1. InGaZnO4 in the amorphous state, O atom (neighbours Ga at 1.87 Å (which has 3 O), Ga at 2.00 Å (5 O), In at 2.07 Å (4 O); 2.39 Å from the defect) at an O vacancy (charge +1; the missing O was bonded to 2 In, 1 Ga and 1 Zn; nearest metals Ga at 1.7 Å, In at 2.4 Å, Zn at 2.6 Å, In at 2.8 Å and Zn at 3.2 Å): HSE06 on r2SCAN geometries (remark: not checked against measurements; a learned potential made the glass; this form is never the stable one in HSE06) oxygen-17 isotropic hyperfine coupling (HFC) -62.0 MHz, ¹⁷O hyperfine tensor eigenvalue closest to zero -48.7 MHz, intermediate-magnitude ¹⁷O A-tensor principal component -49.8 MHz, principal value of A(¹⁷O) with the largest magnitude -87.5 MHz
2. alpha-quartz O2Si [P3_221], B–Na defect pair (B_Si–Na_i), defect charge 0, C1 point symmetry: RPBE at r2SCAN's lattice mean separation of the defect's boron atom from 2 neighbouring oxygen atoms 1.449 angstrom